Compound, Space group, Case, Theory, Remark, Result
AlAs2Ga2P, C2, "Ge on the Ga site (Ge_Ga) (next to 3 As and 1 P), substitution level 1/12", vdW-DF2, doubtful: it includes the strain energy of another functional's geometry, substitution energy 1.25 eV
NZnZr2, R-3m, -, DFT (PBEsol), -, lowest optical phonon at the zone centre (negative if imaginary) 123.5 cm⁻¹
GeO4Sn, Cmmm, "S on the O site (S_O) (next to 2 Ge and 1 Sn), substitution level 1/16", r2SCAN meta-GGA, -, substitution energy 4.06 eV
BiCu3S4, I-42m, "neutral Bi vacancy defect (Vac_Bi), relative to the pure elements, supercell of 32 atoms", AM05, doubtful: it includes the strain energy of another functional's geometry, formation energy 2.84 eV
Fe4Ge4Hf2Zr, C2/m, "neutral Hf antisite on the Ge site (Hf_Ge) (6-fold site), simulation box of 33 atoms", r2SCAN meta-GGA, "doubtful: the cells may differ in a second way, such as a distortion that only some of them made, so their differences needn't come from the stated change", density of states within about 0.4 eV of the Fermi level 0.550 states/eV per atom; spin polarisation near the Fermi level -32.68 %
C6HfTa5, C2/m, "neutral C self-interstitial (C_i), simulation box of 36 atoms", SG4, -, density of states within about 0.4 eV of the Fermi level 0.275 states/eV per atom
Ga5Sb3Se3, Pmm2, -, DFT (PBEsol), -, volume 27.7 Å³/atom
Sr2PbSnO6, P21/c, "(010) surface, 5.9 Å film", r²SCAN+rVV10, -, ionization potential 5.54 eV
GaGeIr2La, P4/nmm, "neutral Ga self-interstitial (Ga_i), simulation box of 30 atoms", HSE06 hybrid DFT, -, density of states within about 0.4 eV of the Fermi level 0.342 states/eV per atom
Al3Cu4, R-3, "Zn on the Cu site (Zn_Cu) (next to 7 Al and 7 Cu), 6.25% Zn substitution", DFT (PBEsol), -, lattice constant c 5.104 Å; mean distance from the doped site to its 14 nearest neighbours 2.744 Å; change in volume per atom 1.350 %
Cs2F4V (1 0 0) surface, I4/mmm, 4.2 Å thick film, DFT (PBEsol), not the ground state, work function 1.16 eV
VCo4Ni, C2/m, -, r2SCAN meta-GGA, doubtful, magnetic moment 0.91 μB/atom